{"formula": "(Mg, Si)-codoped w-Al0.75Sc0.25N with Mg on 4.17% and Si on 4.17% of cation sites", "case": "σ = 0, single SQS configuration, Al32Sc12Si2Mg2N48", "xc": "r²SCAN", "remark": "the same calculation in r2SCAN+rVV10 missed its lab check", "square of the thickness-mode electromechanical coupling factor k_t [%]": 15.2}
{"formula": "alpha-quartz silica", "case": "H interstitial complexed with substitutional B on the Si site, charge +1, spin 1/2, about C1 symmetry, nucleus: O with 1 B at 1.37 Å and 1 Si at 1.63 Å, 2.38 Å from the atom with the most spin", "xc": "PBEsol on HSE06 geometries", "remark": "HSE06, which gave the structure, may spread the hole too far", "¹⁷O hyperfine coupling (A_xx + A_yy + A_zz)/3 [MHz]": -4.89, "uniaxial hyperfine constant b of the oxygen-17 nucleus (A∥ = a + 2b) [MHz]": -9.08, "nuclear quadrupole coupling constant of ¹⁷O [MHz]": -5.80, "spin density integrated over the atom's Voronoi cell [electrons]": 0.056}
{"formula": "reaction Pt(PF3)4* → Pt(PF3)3* + PF3* on Si-terminated PtSi(011) (axes b < a < c)", "xc": "r²SCAN+rVV10//rev-vdW-DF2", "remark": "this method puts whole depositions too far uphill", "reaction energy for separately adsorbed reactants and products [eV]": -1.00}
{"formula": "the reaction AlF3* → AlF2* + F* on Mo(110)", "xc": "optB88-vdW//rev-vdW-DF2", "remark": "the same calculation in rev-vdW-DF2 missed its lab check", "energy barrier for the surface reaction from the adsorbed initial state [eV]": 0.53, "transition-state energy relative to the gas-phase reactant [eV]": -1.45}
{"formula": "layer of atomic H on the Cu(111) surface", "case": "H coverage of 9.9 atoms/nm²", "xc": "r²SCAN+rVV10 on rescaled rev-vdW-DF2 geometries", "remark": "the same calculation in rev-vdW-DF2 missed its lab check on pure metals", "mean adsorption energy per H atom (H taken from gaseous ½ H2, negative if exothermic) [eV]": -0.33}
{"formula": "an adlayer of atomic I on Co/Si-terminated CoSi(100)", "case": "1.17 nm² cell", "xc": "optB88-vdW//rev-vdW-DF2", "remark": "not checked against measurements", "ΔE_f per adsorbate at 0.9 nm^-2 vs. I2(g), mean [eV]": -1.59, "ΔE_f per adsorbate at 1.7 nm^-2 vs. I2(g), mean [eV]": -1.61, "ΔE_f per adsorbate at 2.6 nm^-2 vs. I2(g), mean [eV]": -1.61, "ΔE_f per adsorbate at 3.4 nm^-2 vs. I2(g), mean [eV]": -1.62, "ΔE_f per adsorbate at 4.3 nm^-2 vs. I2(g), mean [eV]": -1.62, "ΔE_f per adsorbate at 5.1 nm^-2 vs. I2(g), mean [eV]": -1.62}
{"formula": "gas-phase protolysis MoH2Cp2 + HI → MoHCp2I + H2", "xc": "transition-state theory with Eckart tunneling on r²SCAN-D4//ωB97X-D3(BJ)", "remark": "the same calculation in ωB97M-V missed its lab check on rates", "log₁₀[k_∞(100 °C)/(cm³ molec⁻¹ s⁻¹)]": -22.4, "log₁₀[k_∞(200 °C)/(cm³ molec⁻¹ s⁻¹)]": -20.4, "log₁₀[k_∞(300 °C)/(cm³ molec⁻¹ s⁻¹)]": -19.1, "log₁₀[k_∞(400 °C)/(cm³ molec⁻¹ s⁻¹)]": -18.1}
{"formula": "a-InGaZnO4 cooled at a rate of 270 × 10¹² K/s", "case": "O atom (bonded to 2 In and 1 Zn at 1.92 to 2.20 Å), no defects, quench #1", "xc": "HSE06 on r²SCAN geometries", "remark": "such values missed their lab check; a learned potential made the glass", "NQCC C_Q for ¹⁷O [MHz]": 4.04}
{"formula": "elementary step C2* → 2C* on the (111) facet of Ni", "xc": "optB88-vdW//rev-vdW-DF2", "remark": "the same calculation in rev-vdW-DF2 missed its lab check", "energy barrier for the surface reaction from the adsorbed initial state [eV]": 1.49}
{"formula": "clean Mo(110) vs. amorphous SiO2 with 4.1 OH/nm²", "case": "initial uptake of Mo(C6H6)2 after the inhibitor (dimethylamino)trimethylsilane (100 Pa; a full layer wherever it stays), at 10 Pa precursor", "xc": "transition-state theory on optB88-vdW//r²SCAN+rVV10 (no better than guessing on published processes)", "remark": "r2SCAN+rVV10 missed its lab check on sticking probabilities; first steps on ideal surfaces, not a film's selectivity; one patch of a glass that a learned potential made; the limits are for a further step that takes 1 s or no time; the slab has a lower form; this approach missed its lab check on selectivity; uptake on Mo(110) is rough; uptake on SiO2 is rough", "lower limit of log10 of the uptake-rate ratio Mo(110)/SiO2 at 250 °C": 21.3, "upper estimate of log10 of the uptake rate on Mo(110) relative to SiO2 at 250 °C": 23.5}
{"formula": "MeSO3H adsorbed on bare RuO2(110)", "case": "coverage 0.85 per nm², reacted: split into CH3SO3 (on Ru) and H (on O), 1 O-H bond opened", "xc": "r²SCAN+rVV10", "remark": "the slab's magnetism is unchecked; the slab's magnetism is probably much exaggerated", "total Bader charge on the initial adsorbate atoms [e]": 0.02, "work function change upon adsorption [eV]": -0.44, "magnitude of the net Hirshfeld spin moment on the adsorbate [Bohr magnetons]": 0.08}
{"formula": "PtAl2 (platinum dialuminide)", "sg": "#225", "case": "(110) face", "xc": "rev-vdW-DF2", "remark": "not checked against measurements", "surface energy [J m-2]": 1.5}
{"formula": "oxidative reaction of the HO2⁻ ion with the Ge–Ge linkage of Ge(OH)3–GeH3 (a molecular model of germanium) in aqueous medium", "case": "stepwise oxidative pathway, 1 M etchant, 3 added explicit waters", "xc": "r²SCAN-D4/SMD//B3LYP-D4", "remark": "this method missed its lab check", "ΔG of the reactant complex vs. separated reactants (25 °C) [kJ mol⁻¹]": -0.2, "Gibbs energy of activation Δ‡G for TS1 measured from the isolated reactants (formation of the Ge-O bond, 25 °C) [kJ mol⁻¹]": 20.0, "Gibbs energy of the addition intermediate at 25 °C measured from the isolated reactants [kJ mol⁻¹]": -1.0, "ΔG(TS2) vs. separated reactants (Ge–O forming, Ge–Ge and O–O breaking, 2 H transfers, 25 °C) [kJ mol⁻¹]": 22.9, "ΔG_PC relative to isolated reactants (T = 25 °C) [kJ mol⁻¹]": -366.0}
{"formula": "single MoS2 sheet placed on a single polar sheet of CuBiP2S6", "case": "2×2 on 1×1 supercell, polar layer strained to match, on reversing its polarization from pointing away from MoS2 to pointing toward it", "xc": "r²SCAN+rVV10", "remark": "not checked against measurements", "energy difference per unit area (final minus initial) [meV Å⁻²]": -1.38, "change in electrostatic potential difference (top vacuum minus bottom vacuum) [V]": 0.551, "atom-averaged electrostatic potential shift, MoS2 minus polar layer [V]": 0.277}
{"formula": "Al(CH3CH(CH2)CH3)2I adsorbed on Al-terminated θ-CuAl2(001)", "xc": "detailed balance with unit sticking on r²SCAN+rVV10//rev-vdW-DF2", "remark": "the same calculation in rev-vdW-DF2 missed its lab check on binding energies", "common logarithm of the desorption rate coefficient k_des in s⁻¹ at 200 °C": 0.5, "common logarithm of the desorption rate coefficient k_des in s⁻¹ at 300 °C": 3.6, "common logarithm of the desorption rate coefficient k_des in s⁻¹ at 400 °C": 5.7}
{"formula": "conversion of adsorbed CH3CHCH and adsorbed oxygen into adsorbed CH3CHC and adsorbed OH on Co(0001)", "xc": "r²SCAN+rVV10//rev-vdW-DF2", "remark": "not checked against measurements", "reaction energy for separately adsorbed reactants and products [eV]": -0.07}
{"formula": "an isolated pair of neutral Pd and Ta atoms", "case": "lowest electronic state found", "xc": "scalar-relativistic r²SCAN", "splitting between the two lowest-energy electron configurations found (R = 1.5 Å) [eV]": 0.76, "splitting between the two lowest-energy electron configurations found (R = 1.6 Å) [eV]": 0.87, "splitting between the two lowest-energy electron configurations found (R = 1.8 Å) [eV]": 0.63, "splitting between the two lowest-energy electron configurations found (R = 2 Å) [eV]": 0.37, "splitting between the two lowest-energy electron configurations found (R = 2.2 Å) [eV]": 0.23}
{"formula": "bixbyite In2O3", "sg": "Ia-3", "case": "Au migration by the interstitial mechanism, path: the lowest for long-range travel, charge +1", "xc": "HSE06", "remark": "not checked against measurements", "ΔP_min, lowest principal value of the transition-state elastic dipole tensor less the orientational average of the ground-state one (P > 0 for expansion) [eV]": -2.7, "intermediate principal component of the activation elastic dipole, saddle point minus orientation-averaged ground state (positive if it expands the crystal) [eV]": 5.1, "maximum eigenvalue of the elastic dipole difference P_saddle − ⟨P_gs⟩, with ⟨ ⟩ the average over orientations (positive = expansive) [eV]": 10.9}
{"formula": "gas-phase protolysis WH2Cp2 + HCOOH → WH(HCOO)Cp2 + H2", "xc": "ωB97M-V//ωB97X-D3(BJ)", "κ_Eck at 100 °C for the highest-lying TS": 1.2, "κ_Eck at 200 °C for the highest-lying TS": 1.1, "κ_Eck at 300 °C for the highest-lying TS": 1.1, "κ_Eck at 400 °C for the highest-lying TS": 1.1}
{"formula": "oxidation of the Si-Si bond in the silicon cluster model Si(OH)3-SiH3 by H2O2 in aqueous solution", "case": "etchant conc. 1 M, multistep oxidation, 0 extra explicit H2O", "xc": "ωB97M-V/SMD//B3LYP-D4", "remark": "this method missed its lab check", "gas-phase electronic energy component of the Gibbs free energy of activation at 25 °C [kJ mol⁻¹]": 81.0, "continuum solvation contribution to ΔG‡ at 25 °C [kJ mol⁻¹]": -4.6, "zero-point vibrational energy (ZPVE) contribution to the Gibbs energy of activation at 25 °C [kJ mol⁻¹]": 1.4, "thermal enthalpy term ΔH‡_therm of the Gibbs energy of activation at 25 °C [kJ mol⁻¹]": -3.2, "entropic barrier −TΔS‡ at 25 °C [kJ mol⁻¹]": 47.1}
{"formula": "gas-phase reaction TaCl3(OiPr)2 → TaCl3(OiPr) + OiPr", "xc": "PBE0-D3(BJ)", "remark": "not checked against measurements", "ΔH_diss(298 K) of the bond [kJ mol⁻¹]": 399.1, "ΔS(298 K, 1 bar) for the reaction [J/(mol K)]": 203}
{"formula": "GaAs (gallium arsenide)", "case": "H interstitial complexed with substitutional N on the As site, charge +1, C3v symmetry, local vibrational mode: the 2nd highest of 4, a bend or wag of H across its bond to N, 2-fold degenerate", "xc": "r²SCAN", "change in harmonic wavenumber upon deuteration at the defect's H site [cm⁻¹]": -225.3, "harmonic isotopic frequency ratio ω_H/ω_D (D substituted for the H atom of the defect)": 1.346, "harmonic ¹⁴N → ¹⁵N isotope shift for the defect N atom [cm⁻¹]": -2.1}
{"formula": "amorphous oxide with a metal composition of In:Ga:Zn = 1:1:2", "case": "O atom (bonded to 1 In and 2 Ga; 3.35 Å from the defect) at an O vacancy (charge +2; the missing O was bonded to 1 In, 1 Ga and 2 Zn; nearest metals Zn at 2.4 Å, Zn at 2.4 Å, Ga at 2.6 Å, Zn at 3.3 Å and Ga at 3.4 Å)", "xc": "r²SCAN", "remark": "such values missed their lab check; a learned potential made the glass; includes a lasting rearrangement of the glass", "NQCC C_Q for ¹⁷O [MHz]": 4.86, "asymmetry parameter of the nuclear quadrupole interaction": 0.39}
{"formula": "sinoite (disilicon dinitride oxide)", "case": "substitutional Ru on the Si site", "xc": "DD-RSH-CAM", "luminescence band width at 300 K for capture of a hole by the defect with charge -1 [eV]": 0.81}